First-principles data

r2SCAN+rVV10 run on Ti3VMo3 [P2/m], no spin finished: mass density = 7.38 g/cc, cohesive energy (E_coh) = 5.44 eV/atom, D(E_F) = 1.128 per eV per atom
r2SCAN run on CuFeS2 [Pmc21] finished: mass density = 4.22 g/cc, signed distance to the hull of all other phases (positive above) = 6 meV per atom, cohesive energy (E_coh) = 4.15 eV/atom [observed: CuFeS2 (chalcopyrite, I-42d): density 4.2 g/cm³ (approximate)]